[PBEsol, harmonic] LaNi2H5 in #35, element: H: root-mean-square displacement of H along one axis at 298 K by PBEsol = 0.150 Å
[PBEsol, harmonic] HfTiH3 in #67, element: H: root-mean-square displacement of H along one axis at 298 K by PBEsol = 0.131 Å